TlCaBr3 (thallium calcium bromide) (space group Cmcm, no. 63) was studied in r2SCAN meta-GGA, where its density equals 4.91 g/cm³, its energy above competing phases equals -13 meV/atom and its cohesive energy equals 3.43 eV/atom.
wurtzite-stannite SnHgAg2Se4 was studied in HSEsol, where its net magnetic moment equals 0.00 μB/atom.
Pd3La7 (space group P6_3mc, no. 186) was studied in r2SCAN meta-GGA, where its formation energy equals -0.53 eV/atom.
Within r2SCAN meta-GGA, OsMnSc (space group Imma, no. 74) is found to have a density of 9.87 g/cm³, a cohesive energy of 5.49 eV/atom and a states at Fermi level of 0.60 per eV per atom.